DFT results

HfZr3Se12 [No. 8], -3% uniaxial strain along [010] by r²SCANh -> computed Eg^dir 1.139 eV
In2Al3PAs4 [Imm2] by HSE06 -> computed Eg^dir 1.869 eV